bare (100) face of TiN, surface Ti atom (bonded to 5 N, and to N of the adsorbate; 0.1 Å below the adsorbate-free surface's top heavy atom) beside intact adsorbed N2, areal coverage of 0.86 per square nanometer by PBEsol ΔSCF on r2SCAN+rVV10 geometries (remark: its lab check passed, but had no case like this) => core-level Ti 2p3/2 binding-energy shift (relative to the substrate's own line) -0.05 eV
bare C54-TiSi2(001), surface Ti atom (bonded to H and 8 Si; level with the adsorbate-free surface's top heavy atom) beside intact adsorbed SiH2Cl2, coverage 0.64 per nm² by r2SCAN ΔSCF on r2SCAN+rVV10 geometries (remark: its lab check passed, but had no case like this; the thin slab distorts; the surface is metastable, as it has a lower form; at best metastable, as a reacted form is lower) => core-level Ti 2p3/2 binding-energy shift (relative to the substrate's own line) 0.56 eV, initial-state part of the Ti 2p3/2 shift (relative to the substrate's own line) 0.95 eV, final-state (screening) part of the Ti 2p3/2 shift (relative to the substrate's own line) -0.39 eV